Calculated properties

KTl2Pb2Br7 (Imm2) by r2SCAN+rVV10 -> mean atoms-in-molecules (AIM) basin volume for K 22.8 Å^3, mean atoms-in-molecules (AIM) basin volume for Tl 32.8 Å^3, mean atoms-in-molecules (AIM) basin volume for Pb 27.0 Å^3, mean atoms-in-molecules (AIM) basin volume for Br 40.6 Å^3
K2NaPbF8 (P2/m) by DFT (r2SCAN) -> nearest-neighbour F–F distance 1.95 Å, first-neighbor distance r(Pb–F) 2.09 Å, first-neighbor distance r(Na–F) 2.27 Å, first-neighbor distance r(K–F) 2.57 Å
SrZrO3 (Cmcm) by DFT (r2SCAN) -> splitting of the top two valence bands 0.01 eV
SiS2-type beryllium dichloride by r2SCAN+rVV10 -> C11 14.8 GPa, C12 8.6 GPa, C13 2.8 GPa, C22 15.8 GPa, C23 6.4 GPa, C33 77.3 GPa
PtCu5Au6 (Immm) by DFT (r2SCAN) -> imaginary part of the interband dielectric function at 3 eV 8.0, imaginary part of the interband dielectric function at 5 eV 5.0
Ti2Fe2Co2InAl (P-4m2) by DFT (r2SCAN) -> indium electric field gradient (V_zz) 1.87 ×10²¹ V/m², quadrupole asymmetry parameter for indium 0.00, absolute value of the nuclear quadrupole coupling constant of indium 34.9 MHz, highest In NQR frequency 5.82 MHz, aluminum electric field gradient (V_zz) 0.20 ×10²¹ V/m², quadrupole asymmetry parameter for aluminum 0.00
Tl3YI6 (C2) by hybrid DFT (HSE06) -> calculated bandgap 3.27 eV
SrAu (Pnma) by DFT (r2SCAN) -> optical absorption per unit volume of a small spherical particle in water between 400 and 700 nm 37 μm²/μm³, optical absorption per unit volume of a small spherical particle in water between 700 and 1350 nm 6.5 μm²/μm³
Cs(NH3)OH (P21/c) by r2SCAN+rVV10 -> first-neighbor distance r(O–H) 0.97 Å, first-neighbor distance r(N–H) 1.03 Å, first-neighbor distance r(Cs–O) 2.96 Å
AgInGa (Pmmm) by DFT (r2SCAN) -> ω_p 6.55 eV, v_F,rms 10.5 ×10⁵ m/s, figure of merit ρ_0λ 12.6 ×10⁻¹⁶ Ω m², smallest principal plasma frequency 6.25 eV, largest intraband plasma frequency 6.81 eV, product of resistivity and electron mean free path along the most favourable axis 11.7 ×10⁻¹⁶ Ω m²
K2HgSiTe4 (I-42m) by r2SCAN+rVV10 -> formation enthalpy -0.65 eV atom⁻¹
ZrBr2Cl2 (P2/c) by r2SCAN+rVV10 shifted to the HSE06 gap -> RI at 589 nm (along b) 2.01, index of refraction for a-polarized light (589 nm) 2.07, refractive index at 589 nm normal to the ab plane 2.08
Rh2(SeO3)3 (P63/m) by r2SCAN shifted to the HSE06 gap -> refractive index extrapolated to infinite wavelength 2.19, optical dielectric constant 4.80, RI at 589 nm 2.30, long-wavelength refractive-index anisotropy 0.260, birefringence at a wavelength of 589 nm 0.308, constringence 14
Ba6RhPtAu2 (R3) by DFT (r2SCAN) -> calculated bandgap 0.00 eV
InGa3N4 (Cm) by DFT (r2SCAN) -> m_h* (∥ b) 0.49 m_0, hole mass parallel to the c-axis 2.0 m_0, hole effective mass along a* 2.7 m_0
Tl2PbHgI6 (P1) by r2SCAN+rVV10 -> volume 43.1 Å³/atom